rVV10 run on D03 Fe₃Ga, point defect Au_Fe (next to 4 Fe and 4 Ga), 1/24 substitution finished: DOS within ~0.4 eV of EF = 0.932 states/eV per atom, spin polarization near the Fermi level = -32.19 %, total spin moment per cell = 47.25 Bohr magnetons, maximum local spin moment = 2.409 Bohr magnetons